Simulation summary

Compound & System & Functional & Remark & Quadrupole coupling eQVzz/h of ⁹¹Zr [MHz] \\
\hline
baddeleyite (ZrO₂) & defect pair of a fluorine interstitial defect and a hydrogen interstitial defect, charge -1, spin 1/2, about C1 symmetry, nucleus: Zr with 7 O at 2.08 to 2.27 Å, 3.24 Å from the atom with the most spin & PBEsol on HSE06 geometries & not checked against measurements; this charge is never the stable one & -16.4 \\